First-principles data

Q: What does r2SCAN give for wurtzite AlN (P63mc) (+3% biaxial strain in the (0001) plane)?
A: The lattice constant a is 3.200 Å, the lattice constant c is 4.889 Å, the density is 3.140 g/cm³, the mean distance to the nearest neighbour is 1.906 Å, the shortest distance from N to its first shell of neighbours is 1.906 Å and the longest distance from N to its first shell of neighbours is 1.924 Å.
In experiments on unstrained AlN (P63mc), the density is 3.2 g/cm³ (theoretical density). In experiments on unstrained AlN (hexagonal, P63mc), a = 3.11, c = 4.979 Å.

Task: estimate the rVV10 result for VSnAs₂Cl₂ (P2/m) (under 0.5 GPa).
Answer: density of states within about 0.2 eV of the Fermi level 0.554 states/eV per atom, spin polarisation near the Fermi level 40.39 % and largest spin moment on one atom 0.808 μB

Task: estimate the PBEsol result for Fe₃Co₂Ni (Cmmm) (+1.5% strain applied along the [100] axis).
Answer: longest distance from Fe to its first shell of neighbours 2.977 Å and mean transverse strain -0.561 %

Q: What does PBEsol give for a two-dimensional structure of PbCl₂ (lead chloride) (+4.5% in-plane biaxial strain)?
A: The ionization potential is 7.17 eV.